Simulation summary

At the DFT-LDA level, rutile germanium oxide (P4_2/mnm) shows a lowest optical-branch frequency at the BZ center (negative for an imaginary mode) of 104.3 1/cm.

According to r²SCAN, ordered Cd0.5Zn0.5S (P3m1) (ordering with P3m1 symmetry, 12% of pairs unlike) has a theoretical density of 4.481 g cm⁻³, a nearest-neighbor distance averaged over all atoms of 2.411 Å, a cell parameter a of 3.965 Å and a length of lattice vector c of 26.34 Å.